Zn_3 on single-layer WS2, minimum-energy piled-up or vertical arrangement by r²SCAN+rVV10 (remark: the heaped form may be barely stable, or a saddle) -> closest Zn···Zn contact within the cluster 2.60 Å, min. distance to a surface sulfur atom 2.80 Å, Bader charge transfer from the cluster to the support (positive when the cluster loses electrons) 0.34 e, cluster-projected net spin moment, Hirshfeld scheme 0.0 μ_B, binding energy of the cluster to the surface, relative to the free cluster in the same frozen geometry (positive if bound) 0.37 eV